Calculated properties

When Co₃Ge₂Mo₃P [No. 189] is calculated with DFT-PBE, the magnetic moment is 0.3 μB per atom.

When CaMnN₂ [No. 122] is calculated with DFT-PBEsol, the formation energy is -0.7 eV per atom.

When Rb2CrO3 [C2/c] (double counting: following, kelvin: 600) is calculated with PBEsol+DMFT at 600 K, the magnetic ions' share of the states at the poorer edge of that gap is 67 %.

We ran PBEsol+DMFT at 600 K with U = 6.2 eV, paramagnetic on galaxite (manganese aluminate) (u: 6.2, double counting: following, kelvin: 600) and found that its paramagnet's gap by DMFT is 4.8 eV, its paramagnet's largest lasting local moment along one axis by DMFT is 4.8 μB and its largest instantaneous local moment along one axis by DMFT is 4.84 μB.

When GaSbTeZn [No. 160] is calculated with DFT-HSE06, the theoretical band gap is 1.3 eV.

We ran DFT-HSE06 on NaNbSe₂ [No. 194] and found that its theoretical band gap is 1.0 eV.

When Ti₂CH₂ [No. 164] is calculated with DFT-r2SCAN, the volume is 8 Å³ per atom.

When RhTl2 [I4/mcm] is calculated with DFT-r2SCAN, the density is 13.13 g/cm³, the energy above competing phases is -22 meV/atom, the cohesive energy is 3.23 eV/atom and the states at Fermi level is 0.51 per eV per atom.

When NNbO₃Sr₂ [No. 4] is calculated with r2SCANh, the theoretical least direct gap is 2.27 eV, the density is 5.31 g/cm³ and the energy above competing phases is -23 meV/atom.

When Rb3Co2O5 [Cm] is calculated with r2SCAN+U, the formation energy is -1.3 eV per atom.

When B₄Hf₄SSn [No. 187] is calculated with DFT-r2SCAN, the bulk modulus is 183 GPa.

When F₆Mn₂Na [No. 146] is calculated with r2SCAN+U (remark: the magnetic order is undecided), the magnetic moment is 0.0 μB per atom.

We ran DFT-r2SCAN on CuCo4GaSe6 [C222] and found that its magnetic moment is 0.0 μB per atom.

When CuF₄K₄O [No. 129] is calculated with DFT-r2SCAN, the volume is 17 Å³ per atom.

We ran r2SCAN+U on Cs₁₂Fe₂Mo₃O₁₈ [No. 8] and found that its volume is 25 Å³ per atom.

When U2ReOs2 [Cmcm] (no spin) is calculated with DFT-r2SCAN, the bulk modulus is 240 GPa.

When Cs₃S₃Sb [No. 160] is calculated with DFT-r2SCAN, the formation energy is -1.1 eV per atom.

We ran r2SCAN+rVV10 on K2Ag2SiTe4 [Ibam] and found that its volume is 31 Å³ per atom.

When Cs₂F₆HeSi [No. 139] is calculated with r2SCAN0, the formation energy is -3.1 eV per atom.

When BBaF₃O [No. 9] (start: r²SCAN) is calculated with G0W0@r2SCAN, the least direct gap by G0W0 from r2SCAN is 11.20 eV and the excess of the least direct gap over the band gap by G0W0 from r2SCAN is 0.14 eV.

When Be₂Pt₂Y [No. 70] is calculated with DFT-r2SCAN, the formation energy is -0.9 eV per atom.

When OPmSbZn [No. 129] is calculated with DFT-PBEsol (remark: 4f moments left out), the magnetic moment is 0.0 μB per atom.

We ran r2SCAN+rVV10 on As₂CuKTi [No. 119] and found that its volume is 22 Å³ per atom.

We ran DFT-PBE on N₄NaPW [No. 82] and found that its volume is 16 Å³ per atom.